Computed values

* clean Mo(110), surface Mo atom (bonded to H and 10 Mo, and to 2 C of the adsorbate; 0.1 Å above the adsorbate-free surface's top heavy atom) beside intact adsorbed acetylacetone (enol), areal coverage of 0.89 per square nanometer: RPBE ΔSCF on r²SCAN+rVV10 geometries (remark: its lab check passed, but had no case like this) core-level Mo 3d5/2 binding energy (from the Fermi level, calibrated to one measured line) 227.78 eV, core-level Mo 3d5/2 binding-energy shift (relative to the substrate's own line) -0.11 eV